DFT-r2SCAN gives a neutral O vacancy defect in CeSc<sub>2</sub>In<sub>9</sub>(BO<sub>3</sub>)<sub>12</sub> (P312, no. 149) a change of the net moment by a vacancy of 0.00 μB.
r²SCAN+rVV10 predicts that a neutral Ag vacancy in Ca6Ag2SnTe3 (C2/m) (remark: unsure) has a change of the net moment by a vacancy of 0.00 μB.
r²SCAN0 gives a neutral O vacancy defect in xenotime-type ScAsO<sub>4</sub> a change of the net moment by a vacancy of 0.00 μB.
DFT-r2SCAN predicts that a neutral O vacancy defect in BaIn<sub>3</sub>Ta<sub>4</sub>O<sub>12</sub> (R-3m, no. 166) has a change of the net moment by a vacancy of 0.00 μB.
r²SCAN+U predicts that a neutral O vacancy in NiAl2O4 (Imma) has a change of the net moment by a vacancy of 0.00 μB.
DFT-r2SCAN gives a neutral N vacancy defect in Mg<sub>4</sub>Ti<sub>15</sub>ReN<sub>20</sub> (P4/m, no. 83) a change of the net moment by a vacancy of 0.00 μB.
r²SCAN+rVV10 gives a neutral Te vacancy defect in KBiTeS (F-43m, no. 216) a change of the net moment by a vacancy of 0.00 μB.
DFT-r2SCAN predicts that a neutral N vacancy defect in Zr<sub>4</sub>CN (I4<sub>1</sub>md, no. 109) has a change of the net moment by a vacancy of 0.00 μB.
DFT-r2SCAN gives a neutral N vacancy defect in Hf<sub>2</sub>Ti<sub>2</sub>N<sub>3</sub> (C2/m, no. 12) a change of the net moment by a vacancy of 0.00 μB.
DFT-r2SCAN predicts that a neutral Bi vacancy defect in LuBiO<sub>2</sub> (R-3m, no. 166) has a change of the net moment by a vacancy of 0.00 μB.
DFT-r2SCAN gives a neutral In vacancy defect in Sc<sub>2</sub>InS (R-3m, no. 166) a change of the net moment by a vacancy of 0.96 μB.
DFT-r2SCAN gives a neutral Pt vacancy defect in YPt<sub>8</sub> (I4/mmm, no. 139) a change of the net moment by a vacancy of 0.00 μB.
DFT-r2SCAN gives a neutral Mn vacancy defect in MnNi<sub>3</sub>Al<sub>4</sub> (Cmmm, no. 65) a change of the net moment by a vacancy of 3.41 μB.
r²SCAN+U predicts that a neutral O vacancy defect in SrLaScTiO<sub>6</sub> (Pc, no. 7) has a change of the net moment by a vacancy of 2 μB.
DFT-HSE06 gives a neutral O vacancy defect in Na<sub>6</sub>BiTaO<sub>8</sub> (P2, no. 3) a change of the net moment by a vacancy of 0.00 μB.
r²SCAN+rVV10 predicts that a neutral Se vacancy defect in ScGeSe<sub>3</sub> (R-3, no. 148) has a change of the net moment by a vacancy of 0.00 μB.
r²SCAN+rVV10 gives a neutral Zn vacancy in Cs7Zn12InSe16 (P1) a change of the net moment by a vacancy of 0.00 μB.
r²SCAN+rVV10 gives a neutral Sb vacancy defect in RbSbS<sub>3</sub> (P2<sub>1</sub>, no. 4) a change of the net moment by a vacancy of 1 μB.
DFT-r2SCAN gives a neutral Se vacancy defect in TlLaSe<sub>2</sub> (R-3m, no. 166) a change of the net moment by a vacancy of 0.00 μB.
r²SCAN+U gives a neutral O vacancy in NiGe(OH)6 (R-3) a change of the net moment by a vacancy of 0.00 μB.
DFT-r2SCAN predicts that a neutral Ir vacancy defect in YIr<sub>3</sub> (Pbcm, no. 57) has a change of the net moment by a vacancy of 0.00 μB.
DFT-r2SCAN predicts that a neutral O vacancy defect in double perovskite Sr<sub>2</sub>AlSbO<sub>6</sub> has a change of the net moment by a vacancy of 0.00 μB.
r²SCAN+rVV10 gives a neutral S vacancy defect in Ba<sub>4</sub>Sr<sub>8</sub>Ca<sub>4</sub>LaAsS<sub>16</sub> (I4/m, no. 87) a change of the net moment by a vacancy of 0.00 μB.
DFT-r2SCAN gives a neutral N vacancy defect in MnTaN (P4/nmm, no. 129) a change of the net moment by a vacancy of 1.39 μB.
DFT-r2SCAN gives a neutral Sr vacancy defect in Sr<sub>11</sub>Ge<sub>4</sub>N<sub>6</sub> (P4/nbm, no. 125) (remark: unsure) a change of the net moment by a vacancy of 0.00 μB.
r²SCAN+U gives a neutral O vacancy in NaCa5Cr4Si5O20(AsO4) (I-4c2) a change of the net moment by a vacancy of 0.00 μB.
DFT-r2SCAN predicts that a neutral Cd vacancy defect in Cd<sub>17</sub>Al<sub>2</sub>Si<sub>6</sub>O<sub>32</sub> (P-1, no. 2) has a change of the net moment by a vacancy of 1.96 μB.
DFT-r2SCAN gives a neutral Ti vacancy defect in Mg<sub>18</sub>Ti<sub>6</sub>O<sub>23</sub> (Pmmm, no. 47) a change of the net moment by a vacancy of 0.00 μB.
DFT-r2SCAN predicts that a neutral Zn vacancy defect in Pd<sub>6</sub>Zn<sub>2</sub>B (I4/m, no. 87) has a change of the net moment by a vacancy of 0.00 μB.
r²SCAN+rVV10 gives a neutral Te vacancy defect in ordered Mg<sub>0.5</sub>Zn<sub>0.5</sub>Te (I-42d, no. 122) a change of the net moment by a vacancy of 0.00 μB.
DFT-r2SCAN predicts that a neutral Ga vacancy defect in Ac<sub>3</sub>Bi<sub>2</sub>Ga<sub>3</sub>O<sub>12</sub> (Ia-3d, no. 230) has a change of the net moment by a vacancy of 0.94 μB.
r²SCAN+rVV10 predicts that a neutral O vacancy in BaMn(BO3)2 (R-3) has a change of the net moment by a vacancy of 2 μB.